Calculated properties

* Mo(111): cyclo[C(CH<sub>2</sub>CH<sub>3</sub>)CH<sub>2</sub>CH<sub>2</sub>CHCHCH]* → cyclo[C(CH<sub>2</sub>CH<sub>3</sub>)CH<sub>2</sub>CHCHCHCH]* + H*: optB88-vdW//rev-vdW-DF2 (remark: the same calculation in rev-vdW-DF2 missed its lab check) activation barrier from the adsorbed reactant 0.35 eV, energy of the transition state relative to the gas-phase reactant -2.12 eV
* H-transfer step from adsorbed CH<sub>2</sub>C(O)CHC(CH<sub>2</sub>)O to the Ru(10-11) surface, CH<sub>2</sub>C(O)CHC(CH<sub>2</sub>)O* → CH<sub>2</sub>C(O)CHC(CH)O* + H*: r2SCAN+rVV10//rev-vdW-DF2 (remark: the same calculation in rev-vdW-DF2 missed its lab check) activation barrier from the adsorbed reactant 0.87 eV